Simulation summary

Task: estimate the SevenNet-l3i5 (machine-learned potential) result for Mn on the Pt site in Pt-Au-Cu-In compound PtAuCuIn (I-4m2) (1-in-8 replacement).
Answer: substitution energy 1.12 eV

Task: estimate the optB86b-vdW result for Bi on the Si site in Ni6SiSb (P4/mmm) (1-in-4 replacement) (remark: doubtful: it includes the strain energy of another functional's geometry).
Answer: substitution energy 2.72 eV

Q: What does r2SCAN+SOC give for In on the Sc site (next to 3 Sb, 2 Sc and 3 Te) in Sc10Sb3Te3 (P-62m) (1-in-20 replacement) (remark: doubtful: it includes the strain energy of another functional's geometry)?
A: The substitution energy is 1.64 eV.

Task: estimate the N12 result for P on the O site (next to 1 Ru) in layered perovskite Sr2RuO4 (I4/mmm) (1-in-20 replacement) (remark: doubtful: it includes the strain energy of another functional's geometry).
Answer: substitution energy 5.23 eV